With rev-vdW-DF2, we obtain for Ti2YN3 (I4/mmm) an E_form of -1.74 eV atom⁻¹.
With PET-OMAD-S (machine-learned potential), we obtain for SnSi6C7 (I-4m2) an elastic tensor component C44 of 183.9 GPa, a Poisson's ratio νH in the Hill approximation of 0.196, an empirically estimated Vickers hardness of 23.07 GPa, a longitudinal wave speed cL in a polycrystal of 10.07 km s⁻¹, a shear sound speed (polycrystalline) of 6.190 km s⁻¹ and a Debye temperature from elastic wave velocities of 913.2 K.
Calculations on Sn3Co2Si (Pn-3m) with PET-OMAD-S (machine-learned potential) yield a Debye temperature from elastic wave velocities of 308.7 K.
Calculations on B4P3Sb (P3m1) with HSE12s yield an average volume per atom of 13.0 Å³/atom.
With HISS, we obtain for Ru5TiSi4 (P4/mmm) a calculated band-gap energy of 0.00 eV.
Calculations on SnFe2Ge (Fm-3m) (with the lattice vectors of Fe2AlGe) with r2SCAN yield an average DOS within approximately ±0.2 eV of the Fermi level of 0.501 states/eV per atom, a Fermi velocity averaged over the Fermi surface of 1.836 10⁵ m/s and a largest on-site spin moment of 0.000 μB.
With r2SCAN, we obtain for barium hexafluorostannate (R-3m) (-1% uniaxial deformation along [11-20]) (remark: without LO-TO splitting) an ω_max(Γ) of 587 cm⁻¹.
Calculations on Ru4ZrTi3 (Pmmm) with PBEsol yield an average volume per atom of 14.8 Å³/atom.
With PBEsol, we obtain for InAgGeO4 (I-4) (remark: without LO-TO splitting) an ω_max(Γ) of 756 cm⁻¹.
With PBEsol, we obtain for titanium(IV) nitride (C2/m) an average volume per atom of 10.4 Å³/atom.
Calculations on Ga4InSb5 (R3m) (external pressure of 3 GPa) with PET-OMAD-S (machine-learned potential) yield an average volume per atom of 28.1 Å³/atom.
With PBEsol, we obtain for TiTaHfRu3 (P3m1) an electrical resistivity at 300 K of 21.5 μΩ cm.
With PBEsol, we obtain for silver gallium oxide (I-42d) (-2.4% uniaxial deformation along [110]) an average DOS within approximately ±0.2 eV of the Fermi level of 0.262 states/eV per atom, a strain-induced change in total energy of 1.899 meV atom⁻¹ and an applied uniaxial stress (σ > 0 for tension) of -1.846 GPa.
Calculations on ScCsS2 (C2/c) with r2SCAN (remark: without LO-TO splitting) yield an ω_max(Γ) of 423 cm⁻¹.
With r2SCAN+rVV10, we obtain for Pt2Mo-type Ni2Mo ((001) plane strained biaxially by -1.5%) an average volume per atom of 11.7 Å³/atom.
With revTPSS, we obtain for NiMo (Pmma) (+2.25% shear, axes [001] and [100]) a calculated band-gap energy of 0.00 eV.
With r2SCAN, we obtain for Zn3Be3S5Se (P3m1) (biaxially strained by +2% in the (0001) plane, cell otherwise fixed) a strain-induced change in total energy of 8.139 meV atom⁻¹ and an average in-plane stress (tensile positive) of 3.572 GPa.
With r2SCAN, we obtain for Ga2In2SbAs3 (R3m) a lowest optical-branch frequency at the BZ center (negative for an imaginary mode) of 36.60 cm⁻¹, a lattice thermal conductivity (κxx + κyy + κzz)/3 at 300 K of 15.36 W m⁻¹ K⁻¹, a 300 K lattice thermal conductivity (LTC) transverse to the c axis of 16.36 W m⁻¹ K⁻¹ and an average lattice thermal conductivity of the isotopically pure crystal at 300 K of 15.48 W m⁻¹ K⁻¹.
Calculations on Ba2AuInO4 (P4/mmm) with HSE06+BSE yield a lowest direct exciton binding energy of 0.574 eV.
Calculations on La4Se3O4 (Amm2) with HSE06 yield an E_form of -3.02 eV atom⁻¹.
Calculations on Zr4SnGe (Imma) with PBEsol yield a bulk elastic modulus of 116 GPa.
Calculations on BaCdAu2Ga (I-4m2) with HSE06 yield an average volume per atom of 25.0 Å³/atom.
Calculations on ZnAu2SiS4 (Pmn21) with PET-OMat-S+D3(BJ) (machine-learned potential) yield an E_form of -0.41 eV atom⁻¹.
Calculations on aluminum antimonide with HSE06 yield a calculated band-gap energy of 1.79 eV. Measurements on it find a band gap of 1.63 eV (300 K, bulk).